DFT results

Within DFT (r2SCAN), TiNbCSi [R3m] is found to have an electronic DOS in a window of about ±0.2 eV centered on the Fermi energy of 0.590 states/eV per atom and an average band velocity magnitude at E$_F$ of 4.151 10⁵ m/s. Within DFT (PBE), maldonite (Au$_2$Bi) is found to have an electronic DOS in a window of about ±0.2 eV centered on the Fermi energy of 0.236 states/eV per atom. Within DFT (PBE), HfNb$_2$MoSi$_4$ (hafnium niobium molybdenum silicide) [Pmmm] (P = 10 GPa) is found to have an electronic DOS in a window of about ±0.2 eV centered on the Fermi energy of 0.526 states/eV per atom. MgSnSeTe [P$\bar{6}$m2] (P = 0.5 GPa) was studied in r²SCAN+rVV10, where its electronic DOS in a window of about ±0.2 eV centered on the Fermi energy equals 0.515 states/eV per atom. intermetallic SrGa$_2$ [P6/mmm] was studied in SCAN, where its electronic DOS in a window of about ±0.2 eV centered on the Fermi energy equals 0.402 states/eV per atom and its average band velocity magnitude at E$_F$ equals 6.065 10⁵ m/s. Within DFT (r2SCAN), Ti3NiSi4 [Pmm2] (at 16 GPa) is found to have an electronic DOS in a window of about ±0.2 eV centered on the Fermi energy of 0.592 states/eV per atom. TiNiGeSi [Pmn21] was studied in DFT (r2SCAN), where its electronic DOS in a window of about ±0.2 eV centered on the Fermi energy equals 0.285 states/eV per atom. Within revTPSS, HfTi3N4 [Cmmm] (+2% biaxial strain in the (001) plane, other dimensions held) is found to have an electronic DOS in a window of about ±0.2 eV centered on the Fermi energy of 0.442 states/eV per atom. Within DFT (PBEsol), PdNiGeSi [Pmn2$_1$] is found to have an electronic DOS in a window of about ±0.2 eV centered on the Fermi energy of 0.258 states/eV per atom. Within DFT (LDA), IrNi2RuSi4 [Pm] (at 6 GPa) is found to have an electronic DOS in a window of about ±0.2 eV centered on the Fermi energy of 0.325 states/eV per atom. full-Heusler Ni$_2$MnSn (biaxially strained by -0.8% in the (111) plane) was studied in rSCAN, where its electronic DOS in a window of about ±0.2 eV centered on the Fermi energy equals 0.498 states/eV per atom, its average band velocity magnitude at E$_F$ equals 5.703 10⁵ m/s, its spin polarization near E$_F$ equals -22.76 % and its maximum local spin moment equals 3.814 Bohr magnetons. Within DFT (r2SCAN), intermetallic RuCoPtNi [Pmmm] is found to have an electronic DOS in a window of about ±0.2 eV centered on the Fermi energy of 0.441 states/eV per atom, an average band velocity magnitude at E$_F$ of 4.990 10⁵ m/s, a spin polarization near E$_F$ of -22.49 % and a maximum local spin moment of 2.249 Bohr magnetons.